Simulation summary

compound; system; method; remark; log10 of the uptake rate on TiSi2(001) over that on SiO2 at 250 °C; log10 of the uptake rate on TiSi2(001) over that on SiO2 at 400 °C; log10 of the uptake rate on TiSi2(001) over that on SiO2 at 550 °C
bare (001) face of TiSi2 in the C54 structure versus a-SiO2 with an areal OH density of 4.1 nm⁻²; initial uptake of MoOCl4 with no inhibitor, precursor pressure at the surface 10 Pa; transition-state theory on optB88-vdW//r²SCAN+rVV10 (no better than guessing on published processes); "r2SCAN+rVV10 missed its lab check on sticking probabilities; first steps on ideal surfaces, not a film's selectivity; one patch of a glass that a learned potential made; the slab has a lower form; this approach missed its lab check on selectivity; uptake on TiSi2(001) may be too high"; 1.1; 1.9; 2.4